Calculated properties

Formula; Space group; Theory; ρ [g/cc]; Formation energy with respect to competing phases [meV per atom]; Cohesive energy of the solid [eV per atom]
HgInSbTe; P3m1; r²SCAN; 6.61; 14; 2.15